Computed values

Ir4P4Te3S (No. 146); HISS; calculated band gap 2.09 eV
Sr5CaO6 (C2/m); PBEsol; ΔH_f -2.83 eV per atom
ScIr3Al2 (No. 123); OFR2; ΔH_f -0.97 eV per atom
Zr2TiAg3Zn3In3 (Cmm2); r2SCAN; ΔH_f -0.19 eV per atom
ZnAlPS (No. 160); r2SCAN; mass density 3.220 g/cm^3; mean nearest-neighbour (NN) spacing 2.320 Å; lattice constant a 3.846 Å; unit cell dimension c 18.77 Å; ⟨d_NN⟩ (Al site, 4-fold coordination) 2.336 Å
Au2SiS3 (No. 9), lattice parameters set to Au2GeS3 values; HISS+SOC; calculated band gap 2.72 eV
Li2HfCl6 (No. 148), -3% uniaxial strain parallel to [11-20]; HSE06+D3; lowest optical-branch frequency at the BZ center (negative for an imaginary mode) 87.01 cm-1
Sr2CrNbO6 (C2/m), at 2 GPa; HSE06 (remark: not the ground state); largest local magnetic moment (spin contribution) 2.545 μB
wurtzite AlN; GLLB-SC; calculated band gap 6.54 eV [experimental value: band gap = 6.28 eV (wurtzite, 300 K)]
Ge2Si (Imm2), -3% uniaxial strain along [001]; optB88-vdW; strain energy E_s 6.048 meV/atom; uniaxial stress (+ tensile, − compressive) -2.748 GPa
LiTaIrIn (No. 216); PBEsol; bulk modulus B 179 GPa
SrMgAg2Al2 (No. 12); PET-MAD-S 1.6 (machine-learned potential); highest zone-center phonon frequency of the computed cell 290.4 cm-1
stannite-type Cu2HgSiTe4; r2SCAN; Hill-averaged shear modulus G_H 24.14 GPa; aggregate Young's modulus Y (VRH) 62.98 GPa; elastic stiffness c11 74.72 GPa; elastic stiffness c12 42.46 GPa; elastic stiffness c13 44.28 GPa
Ti2TaSi3 (No. 10); MACE-MPA-0 (machine-learned potential); ΔH_f -0.40 eV per atom
RhPdZnAl (No. 99); PBEsol; ΔH_f -0.79 eV per atom
InGaTe2S (No. 8); r²SCAN+rVV10; harmonic mean of the directional hole effective masses 0.390 m_0; enthalpy of mixing ΔH_mix from the Cmc21 end members InGaS3 and InGaTe3 60.84 meV/atom